First-principles data

LAK on r2SCAN geometries predicts that a Ga atom (neighbours O at 1.82, 1.82 and 1.88 Å; nearest metal In at 3.14 Å; 1.74 Å from the defect) with the most spin in its sphere at an O vacancy (charge +1; the missing O was bonded to 2 In and 1 Ga; nearest metals Ga at 1.7 Å, In at 2.3 Å, In at 2.3 Å, Ga at 3.3 Å and Zn at 3.3 Å) in low-density a-InGaZnO₄ model with ρ = 4.75 g·cm⁻³ (remark: not checked against measurements; a learned potential made the glass; the isotropic part lacks core polarization; this form is never the stable one in HSE06) has an isotropic hyperfine parameter for ⁶⁹Ga of 2051 MHz, a ⁶⁹Ga principal hyperfine coupling (smallest in magnitude) of 1990 MHz, a principal ⁶⁹Ga hyperfine coupling constant of intermediate magnitude of 1992 MHz and a ⁶⁹Ga hyperfine principal value (largest in magnitude) of 2170 MHz.
ωB97M-V/SMD//B3LYP-D4 gives the aqueous cleavage of the B-O bond of B(OH)2-OSi(OH)3 (a cluster model of borosilicate glass) by acetic acid (plus 3 explicit H2O, etchant conc. 1 M, proceeding associatively) (remark: this method missed its lab check) an electronic energy ΔE of the prereaction complex referenced to the free reactants of -48.5 kJ/mol, a TS1 electronic energy relative to infinitely separated reactants (B-O bond forming, H transferring) of -9.0 kJ/mol, an electronic energy change from the separated reactants to the first intermediate (adduct) of -21.7 kJ/mol, an electronic energy of the hydrogen-transfer transition state (TS2) referenced to the infinitely separated reactants of -10.0 kJ/mol, an E_el(INT2, adduct) − E_el(separated reactants) of -11.0 kJ/mol and a relative electronic energy of TS3 (B-O scission, separated reactants set to zero) of -6.3 kJ/mol.
detailed balance with unit sticking on rev-vdW-DF2 gives Al(CH₃)₂Cl on Mo(110) (remark: this method missed its lab check on binding energies; some starts fell apart, so it may be short-lived) a log10(k_des/s⁻¹) at 200 °C of -2.8, a log10(k_des/s⁻¹) at 300 °C of 0.9 and a log10(k_des/s⁻¹) at 400 °C of 3.4.
rev-vdW-DF2 gives a parallel bilayer of WS2 in AbA BcB stacking (sites lettered from the bottom, anions in capitals, in an applied vertical field D/ε0, positive upward, atoms held fixed, steps are vacuum above minus below, without the applied field's own drop) (remark: not checked against measurements) a potential step under an external out-of-plane electric field of -2 V/nm of -2137.3 mV, a potential step under an external out-of-plane electric field of -1 V/nm of -1099.1 mV, a potential step under an external out-of-plane electric field of -0.4 V/nm of -476.3 mV, a potential step under an external out-of-plane electric field of 0 V/nm of -61.1 mV, a potential step under an external out-of-plane electric field of 0.4 V/nm of 354.2 mV and a potential step under an external out-of-plane electric field of 1 V/nm of 976.8 mV.
transition-state theory on r2SCAN+rVV10 gives MoO2Cl2 adsorbed on a full inhibitor layer of acetic acid (bound by AcOH + NH2* → C2H3O2* + NH3; 4.3 per nm²), less one molecule per cell, on amorphous Si3N4 with 4.3 NH2 and 4.3 NH per nm² (1.16 nm² cell) (remark: not checked against measurements; one patch of a glass that a learned potential made; the slab has a lower form; with estimated vibrations) an Arrhenius E_des for intact molecular desorption at 400 °C of 1.30 eV, a log10 of the attempt frequency for molecular desorption in s⁻¹ at 400 °C of 17.6, a 250 °C rate constant for desorption as the intact molecule, as log10(k/s⁻¹) of 5.0, a 400 °C rate constant for desorption as the intact molecule, as log10(k/s⁻¹) of 7.9 and a 550 °C rate constant for desorption as the intact molecule, as log10(k/s⁻¹) of 9.6.
harmonic transition-state theory on rev-vdW-DF2 predicts that the H-transfer step from adsorbed Rh(CH₂CHCHCH₂) to the Rh(111) surface, Rh(CH₂CHCHCH₂)* → Rh(CH₂CHCHCH)* + H* (remark: this method missed its lab check on barriers) has a log10 of the forward rate constant in s⁻¹ at 200 °C of 9.5, a log10 of the forward rate constant in s⁻¹ at 300 °C of 10.0, a log10 of the forward rate constant in s⁻¹ at 400 °C of 10.4 and a 300 °C reverse rate constant per site at unit coverages, log10(k/s⁻¹) of 7.7.
r²SCAN gives wz-Zn₀.₆₇Mg₀.₃₃O with Sc and compensating vacancies on 4.17% and 2.08% of the cation lattice sites, respectively (σ = 0, single SQS configuration, Zn₂₉Mg₁₆Sc₂O₄₈) (remark: not checked against measurements) a piezoelectrically stiffened longitudinal sound velocity along the c axis of 6.51 km/s.
HSE06 ΔSCF on r2SCAN+rVV10 geometries gives a C atom (in C2H6In; bonded to 3 H and In; one of 2 alike) of the adsorbed product of the step Si-H* + InMe3 → Si-InMe2* + CH4 on Si(100)-(2×1) with two H atoms per dimer, one at each end (coverage 0.85 × 10¹⁴ cm⁻²) (remark: not checked against measurements; the product may have lower forms) a C 1s core-level shift relative to C bonded to 3 H and In in gas-phase InMe3 of -0.94 eV.
PBE0-D3(BJ)//ωB97X-D3(BJ) predicts that the F⁻ + TiF⁺ ion-pair channel of gas-phase TiF₂ under electron impact (remark: not checked against measurements) has a 0 K thermochemical limit for the reaction of 10.04 eV.
scalar-relativistic MP2 predicts that an isolated system of one neutral strontium atom and one neutral tantalum atom (spin-polarized (unrestricted), lowest state found) (remark: less sure, as one determinant describes the pair poorly; unlike r2SCAN's) has a net number of unpaired electrons at 2.2 Å of 1.
DD-PBE0 on r2SCAN geometries gives an extra Ru atom in hydrogenated amorphous silicon nitride (SiN:H) with 20% H (mean over cells' lowest sites) (remark: not checked against measurements; the glass is a bond-switching model) an E(2+/1+) - E_VBM of 2.04 eV, an E(1+/0) - E_VBM of 2.54 eV and an E(0/1−) - E_VBM of 3.62 eV.
HSE predicts that an O vacancy near the SiO₂/4H-SiC interface on the polar basal-plane faces (0.9 Å into the amorphous SiO₂ from interface 1, the Si face (0001) of 4H-SiC against SiO₂, site bonded to 2 Si) (remark: one site in one model; a metastable level; this method missed its lab check) has a (+2/+1) charge transition level above the VBM of 4H-SiC of 0.94 eV, an E_C − E(+2/+1) for 4H-SiC of 2.19 eV, an E_t − E_v (+2/+1), a-SiO₂ of 3.16 eV and an E_c − E(+2/+1), amorphous SiO₂ of 4.31 eV.
transition-state theory on rev-vdW-DF2//r2SCAN+rVV10 predicts that MoO2Cl2 adsorbed on a full inhibitor layer of pivalic acid (bound by tBuCOOH + OH* → C5H9O2* + H2O; 2.8 per nm²), less one molecule per cell, on amorphous SiO₂ with 4.1 OH/nm² (A = 1.45 nm², P = 10 Pa) (remark: not checked against measurements; one patch of a glass that a learned potential made; the slab has a lower form; with estimated vibrations) has a log10(equilibrium coverage) of the molecularly adsorbed species at 400 °C, as a fraction of sites and with reactions neglected of -10.7.
r2SCAN+rVV10 predicts that La in place of Hf paired with a vacancy of O at the 180° domain wall on (100) in polar orthorhombic (Pca21) HfO2 (with the tetragonal pattern kept and the polar layers in register, charge +1, defect at (0.5, 0, 0.5) and (0.25, -0.25, 0.75) of the non-polar parent's cell, 3-fold O site, one defect per 51 Å² of wall, wall moving with oxygen staying in its cation tetrahedron) (remark: not checked against measurements; depends on the cell's width) has a clean-wall barrier for an equal wall area of 0.308 eV.
vdW-DF2 gives hexafluoroacetylacetone (enol) adsorbed on bare Ru(0001) (molecular adsorbate, areal density 0.99 nm⁻²) a length of the shortest adsorbate-to-surface O-Ru bond of 2.10 Å.
ωB97X-D3(BJ) predicts that gaseous Ge(CF3) (name: (trifluoromethyl)germanium) has a net Hirshfeld charge on the Ge atom of 0.24 e, a Hirshfeld partial charge of the trifluoromethyl (CF₃) ligand of -0.24 e, a Ge Hirshfeld spin population of 0.92 and a Hirshfeld α − β electron population of the CF₃ ligand of 0.08.
ωB97M-V//ωB97X-D3(BJ) gives gaseous OsS3 (name: osmium trisulfide) (remark: not checked against measurements) an IP_vert of 9.66 eV, an adiabatic ionization energy of 9.44 eV, an EA_v of 2.57 eV, an electron affinity E(optimized neutral) − E(optimized anion) of 2.71 eV and a vertical detachment energy (VDE) of the anion of 2.83 eV.
scalar-relativistic LDA predicts that an isolated system of one neutral tellurium atom and one neutral tungsten atom (lowest state found, E(AB) − E(A) − E(B)) (remark: not checked against measurements; lacks spin-orbit coupling, which matters here) has an interaction energy at a separation of 1.8 Å of 5.034 eV, an interaction energy at a separation of 2 Å of -1.542 eV, an interaction energy at a separation of 2.2 Å of -3.940 eV and an interaction energy at a separation of 2.4 Å of -4.374 eV.
HSE predicts that a vacancy–nitrogen defect pair (V_Zn–N_O) in wurtzite zinc(II) oxide (P6₃mc) (charge -2, spin 1/2, about Cs symmetry, nucleus: N with 3 Zn at 1.90 to 1.91 Å, part of the defect and with the most spin) has a p-orbital spin population in the atom's PAW sphere of 0.557 electrons.
r2SCAN+rVV10 on rescaled PBEsol geometries gives the open [11̄00] step on the (0001) surface of Co (cobalt) (P6₃/mmc) (stepped (112̄8) face without reconstruction, monolayer steps, 4.9 Å terrace width, two alternating step edges averaged) (remark: such dipoles came out smaller than the few measured ones) a step dipole moment per repeat unit (positive when it reduces the work function) of 0.368 D.
r²SCAN predicts that GaN (gallium(III) nitride) (P6₃mc) (wurtzite, uniaxial compression along [0001], all other stress components relaxed) has an energy increase ΔE over the unstrained state at 12% compressive strain of 172.1 meV atom⁻¹, an energy increase ΔE over the unstrained state at 12.8% compressive strain of 193.2 meV atom⁻¹, an energy increase ΔE over the unstrained state at 14% compressive strain of 222.5 meV atom⁻¹ and an energy increase ΔE over the unstrained state at 16% compressive strain of 269.3 meV atom⁻¹.
PBEsol with spin–orbit coupling + Landauer transport predicts that the Ir-Ir contact between fcc (001) faces with interfacial O at 6.8 at/nm² (bottom-up layer sequence, 0° between close-packed rows) (remark: the same calculation in r2SCAN missed its lab check on sharp joins of pure metals; an idealized interface) has a RA product of 0.425 fΩ m², a mean electron reflectivity of 45.2 % and a ballistic Landauer conductance per unit area of 1.062 ×10¹⁵ S/m².
r2SCAN+rVV10 on rev-vdW-DF2 geometries predicts that an ordered monolayer of the carboxylic acid C9H18O2 (R-COOH → RCOO* + H*, R = octyl, H* on a surface anion) on Al₂O₃(0001) (α phase, clean surface) (5.11 molecules/nm², 1 per cell) (remark: this kind of calculation missed its lab check; such changes were mostly too negative) has a vacuum level shift ΔE_vac on coating, excluding band bending of -0.38 eV.
GGA-PBEsol gives an interlayer of carbon (8.2 atoms/nm²) sandwiched between Si-terminated (111) surfaces of fluorite-structure CoSi₂ (lower layer first, close-packed directions parallel, aligned electrodes) (remark: the same calculation in r2SCAN missed its lab check; an idealized interface) a work of separation W_sep at the weakest plane of 2.90 J m⁻².